crystal, symmetry, method, remark, "E_mix (ref. Sc3BiO6 and Al3BiO6, both R3) [meV/atom]"
Sc2AlBiO6, R3, PBEsol0, doubtful: it includes the strain energy of another functional's geometry, -12.19